Computed values

crystal	symmetry	system	functional	remark	result	measured
2H-carborundum	-	(0001) in-plane biaxial strain of -0.75%	EDIP (force field)	-	lowest zone-center optical phonon frequency (negative if imaginary) 306.5 cm^-1	-
ordered W₀.₅Mo₀.₅	Cmmm	shear strain of +3% between the [100] and [001] directions	rev-vdW-DF2	-	N(E) within ~0.2 eV of E_F 0.543 states/eV per atom; total energy per atom referenced to zero strain 5.536 meV/atom; shearing stress 3.760 GPa	-
SnGeSi6	Pm	+1.5% uniaxial strain along [010]	GW (G0W0@PBE)	doubtful: the step to a band edge, which was taken from another method's bands, may not hold here	calculated band gap E_g 0.6 eV	-
ZnGeCrO₄	Pnma	-	DFT-r2SCAN	-	calculated lowest unoccupied minus highest occupied band energy on the Brillouin-zone sampling grid (can exceed the band gap, 0 if smaller than 0.1 eV) 0.00 eV	-
BaPbZr₂O₆	I4mm	+1.6% biaxial strain in (001), no Poisson relaxation	DFT-PBEsol	-	total energy per atom referenced to zero strain 7.187 meV/atom; average in-plane normal stress (+ tensile, − compressive) 5.217 GPa	-
NbVN₂	P3m1	+2% [11̄00] uniaxial strain	PET-MAD-S 1.6 (machine-learned potential)	-	volume per atom 12 Å3/atom	-
ordered Ga₀.₇₅Al₀.₂₅P	R3m	+2.4% biaxial strain in (0001), no Poisson relaxation	DFT-PBE	-	average nearest-neighbor distance 2.401 Å; shortest Ga–neighbor distance in the first coordination shell 2.400 Å; longest Ga–X distance (X = first-shell neighbor) 2.431 Å	-
WTiO₄	Cmmm	-	DFT-PBE	-	enthalpy of formation -2.4 eV per atom	-
α-Ti	P63/mmc	-1% biaxial strain in the (0001) plane	DFT-PBEsol	-	N(E) within ~0.2 eV of E_F 1.053 states/eV per atom; average v_F 2.770 10⁵ m/s; total energy per atom referenced to zero strain 3.350 meV/atom; average in-plane normal stress (+ tensile, − compressive) -2.105 GPa	-
MoRuN	I4̄m2	pressure: 12 GPa	DFT-PBE	-	calculated band gap E_g 0.0 eV	-
GeSb₂S₄	R3m	uniaxial [112̄0] strain of +4.5%, laterally clamped	DFT (LDA)	-	total energy per atom referenced to zero strain 14.10 meV/atom; uniaxial normal stress (compression negative) 4.483 GPa	-
Ac3Ge	P63/mmc	-	DFT-r2SCAN	doubtful	N(E) within ~0.2 eV of E_F 0.951 states/eV per atom	-
H₂CdO₂	P3̄m1	(0001) in-plane biaxial strain of +1%	r2SCAN+D3(BJ)	-	total energy per atom referenced to zero strain 0.729 meV/atom; average in-plane normal stress (+ tensile, − compressive) 1.521 GPa	-
γ′-Ni₃Ga	-	-	DFT-PBE	without LO-TO splitting	ω_max(Γ) 268 cm^-1	-
PbMgFeH₆	F4̄3m	pressure: 8 GPa	MACE-MPA-0 (machine-learned potential)	-	volume per atom 8 Å3/atom	-
AuIn	Pm-3m	-	DFT-PBE	doubtful: it includes the strain energy of another functional's geometry	enthalpy of formation -0.1 eV per atom	AuIn (phase not stated): formation enthalpy -10.8 kcal/mol (298.15 K)
Cs4TiGeCl12	R-3m	at 2 GPa	HSE03	-	calculated band gap E_g 3.3 eV	-
Y₂ScInN₄	R3m	-	DFT-r2SCAN	-	orientationally averaged effective hole mass (harmonic average) 0.445 mₑ	-
ordered Cd₀.₅Zn₀.₅Te	P4̄m2	+2.4% biaxial strain in (110), no Poisson relaxation	DFT-r2SCAN	-	lowest zone-center optical phonon frequency (negative if imaginary) 47.61 cm^-1	-
strontium lanthanum gallate	I4mm	uniaxial [110] strain of +2%, laterally clamped	DFT (LDA)	-	calculated minimum direct energy gap 3.429 eV	-
MoSSe	-	freestanding sheet, uniaxially strained by +3.6% along a shortest lattice vector, transverse dimensions unchanged	PET-OMAD-S (machine-learned potential)	without LO-TO splitting	ω_max(Γ) 423 cm^-1	-
InGe₂TaO₆	Fm3̄m	-	DFT (LDA)	-	enthalpy of formation -1.7 eV per atom	-
ordered Si₀.₅Sn₀.₅	Pm3̄m	-	DFT-PBE	-	N(E) within ~0.2 eV of E_F 0.552 states/eV per atom; average v_F 13.15 10⁵ m/s; energy relative to the R3m phase 273.2 meV/atom	-
RbLiSO	P3m1	-	AM05	-	CBM effective mass 1.00 mₑ	-